Calculated properties

At the r2SCAN molecular dynamics level, one impact of a neutral 50 eV Ar atom on amorphous SiO2 with free OH at a surface density of 1.4 groups/nm² (incident at 55° from the normal, on a line that passes 1.36 Å from O 3.6 Å below the top and 1.60 Å from O 4.2 Å below the top, slab at 0 K, depths below the host's highest atom, negative above it) (remark: one trajectory, not a mean; a learned potential made the glass) shows a projectile–nearest-atom separation at 508.3 fs of 2.98 Å.
At the r2SCAN molecular dynamics level, one impact of a neutral 25 eV Ar atom on initially bare monoclinic HfO2(-111), after adding 10.7 HF per nm² (normal impact, aimed 0.1 Å from the top Hf atom, perpendicular distances of the path 1.08 Å to F 1.5 Å above the top and 1.79 Å to F 0.9 Å above the top, slab temperature 0 K, depth zero at the host's highest atom, positive into the slab, negative above) (remark: one trajectory, not a mean) shows a projectile–nearest-atom separation at 1.2 fs of 3.25 Å, a projectile–nearest-atom separation at 7.1 fs of 2.65 Å, a projectile–nearest-atom separation at 13 fs of 2.10 Å, a projectile–nearest-atom separation at 19.1 fs of 1.74 Å, a projectile–nearest-atom separation at 27.3 fs of 2.00 Å and a projectile–nearest-atom separation at 34.1 fs of 1.79 Å.
At the r2SCAN molecular dynamics level, one impact of a neutral 50 eV Ne atom on clean Si(100) surface with the p(2×2) buckled-dimer reconstruction (incident perpendicular to a 0 K slab, targeted 0.1 Å from the uppermost Si atom, undeflected path passing 0.10 Å from a top Si atom and 1.82 Å from one 1.4 Å below the top, depths positive below and negative above the uppermost host atom) (remark: the pseudopotentials make the closest collision's repulsion too low; one trajectory, not a mean) shows a projectile–nearest-atom separation at 0.6 fs of 3.28 Å, a projectile–nearest-atom separation at 3.6 fs of 2.63 Å, a projectile–nearest-atom separation at 6.6 fs of 1.98 Å, a projectile–nearest-atom separation at 9.6 fs of 1.36 Å, a projectile–nearest-atom separation at 13.3 fs of 0.98 Å and a projectile–nearest-atom separation at 16.6 fs of 1.43 Å.
At the r2SCAN molecular dynamics level, one impact of a neutral 50 eV Ar atom on a-Si3N4 with F and NH after structural rearrangement (off-normal angle 30°, line of incidence missing H at 1.0 Å below the top by 1.59 Å and N at 1.8 Å below the top by 1.66 Å, substrate at 0 K, z measured downward from the highest host atom, z < 0 above) (remark: one trajectory, not a mean; a learned potential made the glass) shows a projectile–nearest-atom separation at 0.8 fs of 2.98 Å, a projectile–nearest-atom separation at 5 fs of 2.46 Å, a projectile–nearest-atom separation at 9.2 fs of 2.02 Å, a projectile–nearest-atom separation at 13.4 fs of 1.80 Å, a projectile–nearest-atom separation at 17.8 fs of 1.98 Å and a projectile–nearest-atom separation at 22.4 fs of 2.02 Å.